First-principles data

Within rev-vdW-DF2, CpH adsorbed on Al-terminated θ-CuAl2(001) is found to have a shortest adsorbate-to-substrate C–Al bond distance of 2.06 angstrom and a maximum C-C bond length within the adsorbate of 1.54 angstrom.

CO adsorbed on the Al-terminated RuAl(100) surface was studied in rev-vdW-DF2, where its shortest adsorbate-to-substrate C–Al bond distance equals 2.02 angstrom and its internal C-O bond length of the adsorbate equals 1.16 angstrom.